We ran HSE06 on r2SCAN geometries on a Zn atom (neighbours O at 1.91, 1.97, 2.02 and 2.13 Å; nearest metal In at 3.09 Å; 1.99 Å from the defect) at an O vacancy (charge +2; the missing O was bonded to 2 Ga and 1 Zn; nearest metals Zn at 2.0 Å, Ga at 2.4 Å, Ga at 3.0 Å, Zn at 3.5 Å and In at 3.6 Å) in amorphous InGaZnO_x (In/Ga/Zn molar ratio 1/4/1) (remark: such values missed their lab check; a learned potential made the glass) and found that its C_Q(⁶⁷Zn) is 50.3 MHz and its quadrupolar asymmetry is 0.32. When a Zn atom (bonded to 4 O; 3.93 Å from the defect) at an O vacancy holding two H (charge +2; as one H on metal and a hydroxyl; the missing O was bonded to 1 In and 3 Zn; nearest metals In at 1.9 Å, Zn at 2.2 Å, Zn at 2.2 Å, Zn at 2.3 Å and In at 3.3 Å) in amorphous In-Zn mixed oxide with a molar In-to-Zn ratio of 1:3 is calculated with r²SCAN (remark: such values missed their lab check; a learned potential made the glass), the C_Q(⁶⁷Zn) is 16.2 MHz and the quadrupolar asymmetry is 0.41. We ran r²SCAN on a Zn atom (bonded to 4 O; 3.56 Å from the defect) at interstitial H (charge -1; as H on metal; nearest metals In at 1.8 Å, In at 1.9 Å, Zn at 2.9 Å, Zn at 3.0 Å and Zn at 3.2 Å) in amorphous In-Zn oxide (In:Zn = 1:1) (remark: such values missed their lab check; a learned potential made the glass; usually not the lowest form at this charge) and found that its C_Q(⁶⁷Zn) is 23.4 MHz and its quadrupolar asymmetry is 0.55. We ran HSE06 on r2SCAN geometries on a Zn atom (bonded to 4 O; 3.67 Å from the defect) at two interstitial H from a split H2 (charge 0; as one H on metal and a hydroxyl; the metals nearest to either H are Zn at 1.6 Å, Zn at 2.4 Å, In at 2.5 Å, Zn at 2.6 Å and In at 2.7 Å) in amorphous In-Zn mixed oxide with a molar In-to-Zn ratio of 2:1 (remark: such values missed their lab check; a learned potential made the glass; the sign means little, as η is near 1) and found that its C_Q(⁶⁷Zn) is -20.5 MHz. We ran LAK on r2SCAN geometries on a Zn atom (bonded to 5 O; 2.83 Å from the defect) at interstitial H (charge -1; as a hydroxyl; nearest metals In at 2.5 Å, In at 2.5 Å, Zn at 2.5 Å, In at 2.6 Å and In at 2.7 Å) in amorphous In-Ga-Zn oxide (In:Ga:Zn = 5:1:3) (remark: such values missed their lab check; a learned potential made the glass; it may ionize in a larger cell; metals trap two of the electrons, and in HSE06 such forms are almost never as stable as charge +1; includes a lasting rearrangement of the glass) and found that its C_Q(⁶⁷Zn) is 6.9 MHz. When a Zn atom (bonded to 4 O at 1.95 to 2.02 Å) (the lower in coupling of 2 such) in amorphous In-Zn mixed oxide with a molar In-to-Zn ratio of 1:2 (defect-free quenched configuration #7) is calculated with r2SCAN with semicore states (remark: such values missed their lab check; a learned potential made the glass), the C_Q(⁶⁷Zn) is -13.2 MHz. When a Zn atom (bonded to 4 O at 1.96 to 2.06 Å) in amorphous In-Ga-Zn oxide (In:Ga:Zn = 2:1:2) (defect-free, quenched sample 5) is calculated with r2SCAN with semicore states (remark: such values missed their lab check; a learned potential made the glass), the C_Q(⁶⁷Zn) is 39.1 MHz. When a Zn atom (bonded to 3 O; 3.69 Å from the defect) at interstitial H (charge -1; as a hydroxyl; nearest metals Ga at 2.4 Å, Ga at 2.6 Å, Ga at 2.8 Å, Ga at 2.9 Å and Ga at 3.1 Å) in amorphous Ga-Zn mixed oxide with a molar Ga-to-Zn ratio of 2:1 is calculated with r²SCAN (remark: such values missed their lab check; a learned potential made the glass; metals trap two of the electrons), the C_Q(⁶⁷Zn) is 50.4 MHz and the quadrupolar asymmetry is 0.40.